| Formula | Space group | Theory | Spin Hall conductivity σ_SH from the r2SCAN meta-GGA [ħ/e S/cm] | SHC for spin along the spin-current direction (r2SCAN) [ħ/e S/cm] |
|---|---|---|---|---|
| Pb4Bi3 | P63/m | r2SCAN, intrinsic part, bands filled at 300 K | 775 | 108 |
| Ta3Nb intermetallic | #223 | r2SCAN, intrinsic part, bands filled at 300 K | -111 | 0 |